First-principles data

According to a hydrogen-like model (on r2SCAN+rVV10's band mass), the La(Ba) defect in Ba3SnO in P63/mmc, no. 194 (remark: a hydrogen-like estimate) has a La donor ionization energy of 0.00 eV and a trap depth of the deepest defect level, relative to the nearest band edge of 0.00 eV.
At the a hydrogen-like model (on r2SCAN+rVV10's band mass) level, the La(Ba) defect in orthorhombic antiperovskite Ba3SiO (remark: a hydrogen-like estimate) shows a La donor ionization energy of 0.00 eV and a trap depth of the deepest defect level, relative to the nearest band edge of 0.00 eV.